First-principles data

tetragonal perovskite BaTiO$_{3}$ (-3.6% biaxial strain in (001), no Poisson relaxation) was studied in PBE, where its strain energy equals 46.17 meV atom⁻¹ and its direction-averaged in-plane stress σ$_{ip}$ (positive for tension) equals -16.40 GPa.